{"compound": "antiperovskite Ca3SnO", "space_group": "Pm-3m", "method": "HSE06", "E_f [eV/atom]": -1.67}
{"compound": "LaNi2Al3", "space_group": "Cmcm", "method": "r2SCAN", "E_f [eV/atom]": -0.65}
{"compound": "CuHg2BS4", "space_group": "I-42m", "method": "r2SCANh", "E_f [eV/atom]": -0.30}
{"compound": "Ca4Rh3C5", "space_group": "C2/m", "method": "r2SCAN", "E_f [eV/atom]": -0.29}
{"compound": "CrGa2", "space_group": "C2/c", "method": "r2SCAN", "E_f [eV/atom]": -0.03}
{"compound": "CdMoTeO6", "space_group": "P-421m", "method": "r2SCAN", "E_f [eV/atom]": -1.64}
{"compound": "Fe5Ni2", "space_group": "I4/mmm", "method": "r2SCAN", "E_f [eV/atom]": -0.04}
{"compound": "1T'-TaTe2", "space_group": "C2/m", "method": "r2SCAN+rVV10", "E_f [eV/atom]": -0.43}
{"compound": "BaAgZn", "space_group": "P63/mmc", "method": "r2SCAN", "E_f [eV/atom]": -0.25}
{"compound": "Na2Pt(OH)6", "space_group": "R-3", "method": "r2SCAN+rVV10", "E_f [eV/atom]": -1.21}
{"compound": "cubic Laves phase LaIr2", "method": "r2SCAN", "E_f [eV/atom]": -0.78}
{"compound": "SiSeS", "space_group": "P21/c", "method": "B3LYP", "E_f [eV/atom]": -0.62}
{"compound": "CuAl2Se3I", "space_group": "Cm", "method": "HSE06", "E_f [eV/atom]": -0.83}
{"compound": "C5N4", "space_group": "I-43m", "method": "HSE06", "E_f [eV/atom]": 0.77}
{"compound": "PrPd2Ga3", "space_group": "P6/mmm", "method": "r2SCAN", "E_f [eV/atom]": -0.79}
{"compound": "Al4GeS7", "space_group": "Pmn21", "method": "r2SCANh", "E_f [eV/atom]": -1.05}
{"compound": "PuNi4", "space_group": "C2/m", "method": "r2SCAN", "E_f [eV/atom]": -0.23}
{"compound": "Zr2TaC2", "space_group": "P-3m1", "method": "r2SCAN", "E_f [eV/atom]": -0.76}
{"compound": "Ca4HfZrO8", "space_group": "Pbam", "method": "r2SCAN", "E_f [eV/atom]": -3.51}
{"compound": "Ca7Pb3N2", "space_group": "Cmmm", "method": "r2SCAN", "E_f [eV/atom]": -0.92}
{"compound": "SmThN2", "space_group": "R-3m", "method": "PBEsol", "E_f [eV/atom]": -1.66}
{"compound": "ThPt2", "space_group": "I4/mmm", "method": "r2SCAN", "E_f [eV/atom]": -1.33}
{"compound": "Ag2CdGeTe4", "space_group": "Pc", "method": "HSE06", "E_f [eV/atom]": -0.28}
{"compound": "Ho3As2S", "space_group": "Immm", "method": "r2SCAN", "E_f [eV/atom]": -2.01}
{"compound": "AlWO4", "space_group": "C2/m", "method": "r2SCAN+U", "E_f [eV/atom]": -2.67}
{"compound": "alpha-Al2O3", "space_group": "R-3c", "experiment": "formation enthalpy = -1675.7 kJ/mol (rhombohedral, 298 K)", "method": "r2SCANh", "E_f [eV/atom]": -3.34}
{"compound": "Sc3Te2S2", "space_group": "C2/m", "method": "r2SCAN", "E_f [eV/atom]": -1.79}
{"compound": "chalcopyrite ZnSiAs2", "experiment": "formation enthalpy = -92.9 kJ/mol, or -0.241 eV/atom", "method": "HSE06+D3", "E_f [eV/atom]": -0.24}
{"compound": "Fe5Ga3Ge2", "space_group": "P4/mmm", "method": "r2SCAN", "E_f [eV/atom]": 0.08}
{"compound": "Zr4Ga2S", "space_group": "Pbam", "method": "r2SCAN", "E_f [eV/atom]": -0.75}
{"compound": "pyrite-type CdS2", "space_group": "Pa-3", "method": "HSE06", "E_f [eV/atom]": -0.43}
{"compound": "CaTa2N4", "space_group": "Cmcm", "method": "r2SCAN", "E_f [eV/atom]": -1.39}